Computed values

Pb6Cd2TeSSe6 (I4mm)
functional: r2SCAN
remark: doubtful: the cell and its end members may not have kept one structure
excess enthalpy over a mechanical mixture of P4mm Pb3CdSSe3 and P4mm Pb3CdTeSe3: 5.098 meV/atom